Simulation summary

HfSiO4 (I41/amd), Zn-on-Hf substitution, μ_tot(q = +1) = 1 μB, μ_tot(q = 0) = 0 μB
functional: HISS
remark: the same atoms are lower as another defect; this method missed its lab check
(0/+) defect level above the top of the valence band: 1.07 eV
(0/+) defect level below the bottom of the conduction band: 7.14 eV

rutile TiO2 (P42/mnm), Mo on Ti's site, net spin 1 μB at charge +1 and 2 μB at charge 0
functional: HSE06 hybrid DFT
remark: depends on the cell's size
(0/+) defect level above the top of the valence band: 2.55 eV
(0/+) defect level below the bottom of the conduction band: 0.87 eV